With DFT-r2SCAN, we obtain for a Zn atom (bonded to 5 O; 3.89 Å from the defect) at an O vacancy holding one H (charge -1; as H on metal; the missing O was bonded to 1 In, 1 Ga and 1 Zn; nearest metals Zn at 2.0 Å, In at 2.1 Å, Ga at 2.2 Å, Ga at 2.6 Å and Ga at 2.9 Å) in amorphous InGaZnO4 (remark: not checked against measurements; a learned potential made the glass; it may ionize in a larger cell; metals trap two of the electrons, and in HSE06 such forms are almost never as stable as charge +1; without the cell's charged background, about 0.2 eV higher per unit of positive charge; with the core hole its sign may differ) an initial-state contribution to the Zn 1s binding energy shift from the average over Zn atoms in the defect-free film of -0.39 eV and an initial-state contribution to the Zn 1s binding energy shift, referenced to the same atom with no defect present of -0.11 eV.
Calculations on a Si atom (bonded to 3 C and N) of intact adsorbed SiMe3(NMe2) on clean Si-Co-Si trilayer-terminated CoSi2(111) (surface coverage 0.91 nm⁻²) with RPBE ΔSCF on r2SCAN+rVV10 geometries (remark: not checked against measurements; the hole is probably overscreened in this small cell) yield a core-level Si 2p3/2 binding-energy shift (relative to Si bonded to N and 3 C in gaseous SiMe3(NMe2), after adding the adsorbate-free surface's work function) of 0.51 eV.
With DFT-r2SCAN, we obtain for As on N's site next to interstitial Ga in wurtzite GaN (P63mc) (charge +3) a Bader charge on a single Ga atom at 1.2 Å from the defect centre of 1.40 e, a Ga Bader charge averaged over 2 atoms located 2.1 Å from the center of the defect of 1.40 e, a N Bader charge averaged over 2 atoms located 2.4 Å from the center of the defect of -1.63 e, a N Bader charge averaged over 2 atoms located 2.7 Å from the center of the defect of -1.59 e, a Bader charge on a single Ga atom at 2.7 Å from the defect centre of 1.57 e and a Ga QTAIM charge (single atom, 3.0 Å from the defect centre, lower-valued of 2 site types there) of 1.46 e.
Calculations on an O atom (bonded to 1 In, 1 Ga and 2 Zn at 1.88 to 2.24 Å) in amorphous oxide with a metal composition of In:Ga:Zn = 2:2:1 (quenched sample no. 5, free of defects) with r2SCAN with semicore states (remark: such values missed their lab check; a learned potential made the glass) yield a ¹⁷O NMR quadrupolar coupling parameter C_Q of 4.12 MHz.
Calculations on a slab model of the orthorhombic Pca21 Hf0.5Zr0.5O2 (010) surface (free-standing, 8 cation layers) (P ∥ c, alt. Hf/Zr planes, O swapped for 2 F on both sides, 2× per side per 27 Å²) with r2SCAN+rVV10 (remark: not checked against measurements; the k-mesh can miss a band edge) yield a two-surface average ionization energy (IE) of 7.71 eV, an E_vac − E_CBM averaged over both faces of 3.29 eV and a calculated bandgap energy (counting any surface states) of 4.42 eV.
Calculations on an O atom (neighbours Zn at 1.94 Å (which has 4 O), In at 2.16 Å (6 O), In at 2.20 Å (5 O)) in amorphous In-Ga-Zn oxide (In:Ga:Zn = 5:1:6) (defect-free, quenched sample 1, 1 eV broadening, energy scale calibrated to ZnO's measured peak) with r2SCAN with half a core hole (remark: not checked against measurements; a learned potential made the glass) yield a σ_peak (O K-edge absorption, 1st of 4 peaks) of 1.12 Mb, a σ_abs at O K-edge peak 2 of 4 of 0.69 Mb, a peak absorption cross section σ_peak at the oxygen K edge (3rd peak out of 4) of 0.79 Mb and a cross section at the 4th of 4 maxima in the O K-edge XANES of 0.56 Mb.
With LAK + Boltzmann transport with a constant relaxation time, we obtain for YHg3 (P63/mmc, No. 194) (r2SCAN lattice parameters and atomic positions) (remark: the same calculation in r2SCAN missed its lab check on Hall coefficients for a constant mean free path; the mean Hall coefficient's sign depends on the scattering that is assumed) an ordinary R_H at 295 K (H ∥ a, low-field limit, negative if electron-like) of -1.50 ×10⁻¹⁰ m³/C, a R_H (ordinary, B → 0, B ∥ c, T = 295 K, negative if electron-like) of -0.372 ×10⁻¹⁰ m³/C and an ordinary Hall effect (OHE) coefficient averaged over orientations at 295 K (weak field, negative for electrons) of -1.12 ×10⁻¹⁰ m³/C.
Calculations on the reaction [CHO2]* + MoO2Cl2 → Cl* + [CHO2]MoO2Cl* at a full inhibitor layer of HCOOH (bound by HCOOH + OH* → CHO2* + H2O; 4.5 per nm²), less one molecule per cell, on amorphous Al2O3 with 7.2 OH per nm² (1.11 nm² cell, gas at 10 Pa) with transition-state theory on ωB97M-V//r2SCAN+rVV10 (remark: not checked against measurements; one patch of a glass that a learned potential made; other bonds change too; the product can fall back, so it assumes a further step that takes 1 s; the slab has a lower form; with estimated vibrations) yield a log₁₀ of the net reaction rate per surface site (s⁻¹) at 250 °C, side reactions ignored of -8.1, a log₁₀ of the net reaction rate per surface site (s⁻¹) at 400 °C, side reactions ignored of -9.3 and a log₁₀ of the net reaction rate per surface site (s⁻¹) at 550 °C, side reactions ignored of -10.0.
With DFT (LDA), we obtain for yttrium-doped ZrO2 in the polar Pca2_1 phase, Y on 6.25% of cation sites with compensating V_O on 1.56% of O sites ((001) film, -2% biaxial strain, Zr30Y2O63 SQS cell, single domain, axis 1 = long axis, axis 3 ∥ P (fluorite reference)) (remark: not checked against measurements) a piezoelectric coefficient e31 of 0.05 C/m2, a piezoelectric coefficient e32 of -1.94 C/m2, a piezoelectric coefficient e15 of 0.11 C/m2 and a piezoelectric coefficient e24 of 0.93 C/m2.
With CCSD(T)//ωB97X-D3(BJ), we obtain for the gas-phase dissociative ionization e⁻ + CHFCl → CHCl⁺ + F + 2 e⁻ (remark: not checked against measurements) a reaction threshold energy from thermochemistry at 0 K of 13.91 eV.
With HSE06 (partly with r2SCAN force constants) + Boltzmann transport (3- and 4-phonon and isotope scattering), we obtain for C (carbon) (Fd-3m, No. 227) (RTA, 300 K) a phonon MFP Λ at κ_cum/κ_L = 10% of 260 nm, a phonon MFP Λ at κ_cum/κ_L = 50% of 620 nm and a phonon MFP Λ at κ_cum/κ_L = 90% of 16000 nm.
Calculations on interstitial B in bixbyite In2O3 (Ia-3) (charge +3) with DFT-r2SCAN yield a B–O distance to the 2 nearest O neighbors of 1.47 Å, a B–O stretching force constant for the 2 nearest O neighbors of 11.1 eV/Å², a distance from B to each of its 3rd to 4th closest O neighbors of 1.51 Å, a spring constant for stretching between boron and the 3rd to 4th closest oxygen atoms of 7.0 eV/Å², a nearest-neighbor B–In distance of 2.66 Å and a bond-stretching force constant k between B and its nearest In neighbor of 5.3 eV/Å².